First-principles data

Compound & Space group & System & Theory & Result \\
\hline
Fe2Al & P-3m1 & - & MACE-MPA-0 (machine-learned potential) & formation energy from the elements -0.23 eV per atom \\
InAl2As3 & Cc & Ti substituting for Al (site 1 of 2), 1 in 12 & HSE06 & energy of substitution 0.47 eV \\
La2Ag3Cu2 & C2/m & neutral La vacancy, 28-atom cell, chemical potentials of the pure elements & PBEsol & formation energy E_f 2.58 eV \\
A15 Mo3Si & Pm-3n & Pd substituting for Si, 12.5% Pd & HSEsol & average DOS within approximately ±0.4 eV of the Fermi level 0.374 states/eV per atom \\